Computed values

1. FeNi4 (space group #12): DFT (PBEsol) a-axis lattice constant 8.165 Å, lattice constant b 2.453 Å, lattice parameter c 6.035 Å, ρ 9.162 g cm⁻³, mean NN distance 2.452 Å, conventional-cell β 119.4 deg [observed: Fe0.2Ni0.8 (alloy, fcc, Fm-3m): density 8.65 g/cm³ (298 K)]
2. MnNiCu2 (space group #139), Fe(Mn) defect, 1 in 9: r2SCAN meta-GGA a-axis lattice constant 3.537 Å, lattice parameter c 7.515 Å, average bond length at the dopant site (12 nearest neighbors) 2.533 Å, ΔV_atom/V_atom -0.410 %